Simulation summary

Crystal; Symmetry; Case; Functional; Remark; Result
the reaction CH2NH* → CH2* + NH* on Si-terminated PtSi(011) (axes b < a < c); -; -; rev-vdW-DF2; "not checked against measurements; the surface itself rearranges"; reaction energy (each species adsorbed separately) 0.79 eV
two-atom system of uncharged N and Tl in free space; -; collision treated classically, repulsive wall only, lowest state found, as a function of relative translational energy; scalar-relativistic CCSD(T); not checked against measurements; "momentum-transfer cross section (at 100 eV) 3.07 Å²; momentum-transfer cross section (at 300 eV) 1.84 Å²; momentum-transfer cross section (at 1000 eV) 0.942 Å²; momentum-transfer cross section (at 3000 eV) 0.447 Å²"
ditantalum nitride; P-31m, No. 162; tantalum-site molybdenum; r²SCAN; -; "Bader charge of Mo 0.37 e; magnetic moment of Mo 0.0 μB; relaxation volume -1.6 Å³; shortest Mo-N distance 2.10 Å"
an isolated pair of neutral B and Ag atoms; -; lowest electronic state found, head-on collision, by centre-of-mass energy; scalar-relativistic ωB97M-V; not checked against measurements; "distance of closest approach (at 1 eV) 1.534 Å; distance of closest approach (at 3 eV) 1.429 Å; distance of closest approach (at 10 eV) 1.238 Å; distance of closest approach (at 30 eV) 1.026 Å; distance of closest approach (at 100 eV) 0.797 Å; distance of closest approach (at 300 eV) 0.598 Å"
bare RuAl(110); -; Ru atom (bonded to 6 C, and to Al of the surface) of intact adsorbed (benzene)(1,3-cyclohexadiene)ruthenium, coverage 1.00 per nm²; PBEsol ΔSCF on r2SCAN+rVV10 geometries; "its lab check passed, but had no case like this; partly dissociated, with a bond stretched by over 18%; at best metastable, as a reacted form is lower; less sure for a transition metal in a compound"; core-level Ru 3d5/2 binding-energy shift (relative to the substrate's own line) 1.33 eV
bare W(110); -; "reaction [O]* + Mo(CO)6 → [O]Mo(CO)5* + CO at a full inhibitor layer of CF3COOH (bound by CF3COOH → C2OF3* + O* + ½ H2; 3.4 per nm²), less one molecule per cell,, 1.48 nm² cell, gas at 10 Pa"; transition-state theory on optB88-vdW//r2SCAN+rVV10; "not checked against measurements; an upper limit; with estimated vibrations"; log10 of the reaction probability per collision (250 °C) -1.1
Mo on free-standing pristine graphene under +6% biaxial strain (tensile); -; adatom at its binding site; r2SCAN+rVV10; -; "Bader charge of Mo 0.95 e; Hirshfeld moment of Mo 0.00 μB; net spin moment 0 μB; shortest Mo-C distance 2.21 Å"
otherwise pristine 2×1-reconstructed silicon (001) surface; -; band of the Si-H stretch of SiH bonded to Ge and two Si (one mode per cell) at the reacting site before the step H* + H* → H2(g) (at the two atoms of one dimer (Si-H and Ge-H)), lateral cell size 2.4 nm²; rev-vdW-DF2; -; mean length of the stretching bonds 1.503 Å
bare C54-phase TiSi2(001); -; "N atom (bonded to 2 C and Hf, and to Ti of the surface; one of 2 alike) of intact adsorbed HfCp(NMe2)3, at a coverage of 0.64/nm²"; r2SCAN+rVV10; "the thin slab distorts; the surface is metastable, as it has a lower form; partly dissociated, with a bond stretched by over 18%"; "bond length N-C 1.48 Å; bond length N-Hf 2.28 Å; bond length N-Ti (to the surface) 2.19 Å; height above the adsorbate-free surface's top heavy atom 2.3 Å"
a-In–Ga–Zn–O with cation ratio In:Ga:Zn = 1:2:1; -; O atom (neighbours Ga at 1.85 Å (which has 4 O), Ga at 1.86 Å (4 O), Ga at 2.01 Å (6 O)), non-defective cell, melt-quench realization 3, spectrum broadened by 1 eV, photon energies calibrated using the experimental ZnO peak; r2SCAN with a full core hole; "such values missed their lab check; a learned potential made the glass"; "onset of the O K-edge absorption (where the cross-section reaches 0.25 Mb) 532.32 eV; centroid of the O K-edge absorption (over 528 to 548 eV) 538.91 eV; peak energy of the O K-edge absorption (1st of 2 peaks) 535.6 eV; peak energy of the O K-edge absorption (2nd of 2 peaks) 542.1 eV"
AlB2-type yttrium diboride; -; after r2SCAN structural relaxation; r2SCAN + Boltzmann transport with a constant relaxation time; "this method missed its lab check on Hall coefficients for a constant mean free path; the mean Hall coefficient's sign depends on the scattering that is assumed"; "ordinary weak-field Hall coefficient at 295 K (negative if electron-like) (field along a) 1.56 ×10⁻¹⁰ m³/C; ordinary weak-field Hall coefficient at 295 K (negative if electron-like) (field along c) -0.332 ×10⁻¹⁰ m³/C; ordinary weak-field Hall coefficient at 295 K (negative if electron-like) (averaged over directions) 0.933 ×10⁻¹⁰ m³/C"
gaseous Cu(NH3); -; name: amminecopper; r2SCAN-D4//ωB97X-D3(BJ); "not checked against measurements; the ion is at best metastable"; "adiabatic electron affinity 0.32 eV; anion vertical detachment energy 0.39 eV"
gaseous YCl2(NCO); -; name: dichloro(isocyanato)yttrium; ωB97M-V//ωB97X-D3(BJ); -; "N 2p share of the orbital emptied by vertical ionization 56 %; O 2p share of the orbital emptied by vertical ionization 33 %; Cl 3p share of the orbital emptied by vertical ionization 7 %; root-mean-square radius of the orbital emptied by vertical ionization 1.9 Å"
gaseous SnCl(OH)3; -; name: chlorotrihydroxotin; binary-encounter-Bethe (BEB) theory on Hartree-Fock orbitals with an ωB97M-V threshold; not checked against measurements; "total electron-impact ionization cross section at 100 eV 10.9 Å²; total electron-impact ionization cross section at 200 eV 9.05 Å²; total electron-impact ionization cross section at 500 eV 5.48 Å²; total electron-impact ionization cross section at 1000 eV 3.37 Å²"
amorphous SiO2 with 4.1 OH per nm²; -; "surface Si atom (bonded to 3 O, and to O of the adsorbate; 1.2 Å below the adsorbate-free surface's top heavy atom) beside reacted MeCHO (inserted into a surface Si-O bond), coverage 0.69 per nm²"; r2SCAN ΔSCF on r2SCAN+rVV10 geometries; "its lab check passed, but had no case like this; one small patch, and a learned potential made the glass; the surface is metastable, as it has a lower form; other products may be lower"; "core-level Si 2p3/2 binding energy (from the vacuum level of the adsorbate-free surface, calibrated to one measured line) 108.76 eV; core-level Si 2p3/2 binding-energy shift (relative to the substrate's own line) -0.10 eV; initial-state part of the Si 2p3/2 shift (relative to the substrate's own line) -0.31 eV; final-state (screening) part of the Si 2p3/2 shift (relative to the substrate's own line) 0.21 eV"
transition state of the gas-phase abstraction Ir(acac)(CO)2 + H → Ir(CH3C(O)CHC(CH2)O)(CO)2 + H2; -; "doublet path; acac: acetylacetonate"; ωB97X-D3(BJ); -; "C-H distance (breaking bond) 1.32 Å; C-H Mayer bond order (breaking bond) 0.51; H-H distance (forming bond) 0.97 Å; H-H Mayer bond order (forming bond) 0.49"
antipolar Pbca phase of ZrO2 with Lu substituted on 6.25% of the cation sites and 1.56% of the O sites vacant for charge compensation; -; fully relaxed, single Zr30Lu2O63 SQS; HSE06 on r2SCAN+rVV10 geometries; not checked against measurements; calculated band gap (counting any defect levels) 4.92 eV
amorphous InGaZnO4 of low density (4.75 g/cm³); -; O atom (bonded to 1 In and 2 Ga at 1.84 to 2.42 Å), defect-free, quenched sample 1; r²SCAN; "such values missed their lab check; a learned potential made the glass"; "quadrupole coupling C_Q of ¹⁷O 4.88 MHz; field-gradient asymmetry η 0.59"
TiCl4 on an isolated monolayer of MoSe2; -; molecular adsorption, coverage 0.66 nm⁻²; rev-vdW-DF2//r2SCAN+rVV10; not checked against measurements; adsorption energy (negative if bound) -0.39 eV
the gas-phase silylation WF6 + SiH2Cl2 → W(SiHCl2)F5 + HF; -; -; ωB97X-D3(BJ); -; "W-Si distance (new bond in the first product) 2.55 Å; W-Si Mayer bond order (new bond in the first product) 0.86; Hirshfeld charge on the W in the first product 0.82 e; H-F distance (new bond in the second product) 0.93 Å; H-F Mayer bond order (new bond in the second product) 0.97"
oxidative addition reaction Ir(acac)(CO)2 + SiH4 → IrH(SiH3)(acac)(CO)2 in the gas phase; -; acac: acetylacetonate; PBE0-D3(BJ)//ωB97X-D3(BJ); the same calculation in ωB97M-V missed its lab check on activation energies; activation enthalpy at 298 K (from separated reactants, singlet path) 52.4 kJ/mol
copper; Fm-3m, No. 225; Te substituting for Cu at an intrinsic stacking fault (ISF) on (111); RPBE on r2SCAN geometries; not checked against measurements; segregation energy (on the site nearest the fault plane, negative if bound) -0.122 eV
beta-gallium oxide; -; gallium-site titanium paired with a native oxygen interstitial, lowest-energy configuration for each charge state; r²SCAN; "the pair may not be bound; not checked against measurements"; "relaxation volume (charge +2, Fermi level at the valence band top) 8.7 Å³; relaxation volume (charge +2, Fermi level at the conduction band bottom) 23.1 Å³"
amorphous In-Ga oxide (In:Ga = 1:1); -; "O atom (bonded to 2 In and 2 Ga; 2.73 Å from the defect) at an O vacancy holding one H (charge -1; as H on metal; the missing O was bonded to 3 In and 1 Ga; nearest metals In at 2.0 Å, Ga at 2.1 Å, In at 2.2 Å, In at 2.4 Å and Ga at 3.2 Å)"; LAK on r2SCAN geometries; "such values missed their lab check; a learned potential made the glass; it may ionize in a larger cell; metals trap two of the electrons, and in HSE06 such forms are almost never as stable as charge +1"; quadrupole coupling C_Q of ¹⁷O -1.85 MHz